First-principles data

## O8PbW2 (#198)
HSE06 results
calculated energy band gap: 4.07 eV

## PbSc2Se4 (#62)
an optimally tuned hybrid with spin-orbit coupling results
calculated energy band gap: 1.95 eV

## GaHSeSi (#62)
r²SCAN results
calculated energy band gap: 2.18 eV

## HoNi6Pt24Pb (Pm-3m)
r²SCAN results
remark: 4f levels left out
calculated energy band gap: 0.00 eV

## TaAsO4 (Pca21)
r²SCAN results
calculated energy band gap: 3.59 eV

## InMo2Ti (#129)
r²SCAN results
calculated energy band gap: 0.00 eV

## B28LiN28 (#2)
HSE06 results
calculated energy band gap: 1.27 eV

## Cd3Se2Te (#156)
r²SCAN+rVV10 results
calculated energy band gap: 0.54 eV

## KLaMgTeO6 (Pc)
r²SCAN results
calculated energy band gap: 3.44 eV

## kyanite-type Al2GeO5 (P-1)
an optimally tuned hybrid with spin-orbit coupling results
calculated energy band gap: 7.60 eV

## AlB3O6 (#14)
HSE06 results
calculated energy band gap: 7.09 eV

## GaGe4InN8Na2 (#81)
HSE06 results
calculated energy band gap: 2.76 eV

## BeCa7F48Nb8 (#1)
HSE06 results
calculated energy band gap: 0.64 eV

## CdIn2S4 (Fd-3m)
DD-r²SCANH with spin-orbit coupling results
calculated energy band gap: 2.67 eV
experiment: band gap = 2.3 eV (spinel)

## F2O4SeSn (#85)
r²SCAN+rVV10 results
calculated energy band gap: 4.16 eV

## Mg3O16RuW4 (#2)
r²SCAN+U results
calculated energy band gap: 0.81 eV